DFT results

DFT-HSE06 run on Si dangling bond (backed by two Ge and one Si) with added SH near the interface of HfO2/SiO2 on Si0.75Ge0.25(001) strained to Si, Si0.75Ge0.25 side of interface 4, the lower (001) face of Si0.75Ge0.25 against SiO2, 0.6 Å in (remark: one site in one model; the site was built around H, so may be tight; a lower structure may be missing; not checked against measurements) finished: passivation reaction energy (negative if exothermic) exchanging atoms with orthorhombic S8 and H2 molecules (Fermi level at mid-gap of Si0.75Ge0.25) = -0.79 eV, passivation reaction energy (negative if exothermic) from H2S, releasing 1/2 H2 (Fermi level at mid-gap of Si0.75Ge0.25) = -0.37 eV
DFT-r2SCAN run on a Si dangling bond (backed by two Si and one O) with added SH near the interface of HfO2/SiO2 on Si(001), 0.6 Å into the Si from interface 1, the upper (001) face of Si against SiO2 (remark: one site in one model; the site was built around H, so may be tight; a lower structure may be missing; not checked against measurements) finished: passivation reaction energy (negative if exothermic) exchanging atoms with orthorhombic S8 and H2 molecules (Fermi level at mid-gap of Si) = -1.49 eV, reaction energy for passivation by H2S with release of 1/2 H2 (EF at Si mid-gap, negative = exothermic) = -1.21 eV